Computed values

According to rev-vdW-DF2, the band of the Si-O stretch of OH bonded to Si (the higher in wavenumber of 2 such; one mode per cell) at the reacting site after the step O-SiMe3* + ZrCp(NMe2)3 → O-Zr(C5H5)(NMe2)2* + SiMe3(NMe2) (earlier: SiMe3(NMe2) binds at O-H and loses NMe2 as HNMe2) on α-cristobalite SiO2(101) with a single-silanol density of 4.9 nm⁻² (slab model with a cell area of 1.6 nm²) (remark: the product may have lower forms) has a bond length averaged over the stretching bonds of 1.623 Å.